DFT results

Crystal & Theory & Remark & Result \\
\hline
an adatom of Cs on free-standing monolayer 2H-MoS2 & r2SCAN+rVV10 & a further charge may be stable & ground-state charge for electron chemical potential at midgap 1 e \\
Cd-for-W substitution in a freestanding 2H-phase WS$_{2}$ monolayer & dielectric-dependent range-separated hybrid r2SCAN & - & ground-state charge for electron chemical potential at midgap 0.00 e; largest stable q (signed) 1 e; most negative stable charge state -2 e \\